| Crystal | Space group | Case | Theory | Average N–Si bond length over 2 bonds to the defect N [Å] |
|---|---|---|---|---|
| Si2N2O (disilicon dinitride oxide) | No. 36 | nitrogen on the oxygen site (N_O), charge state 0, Cs symmetry | HSE06 at r2SCAN's lattice | 1.694 |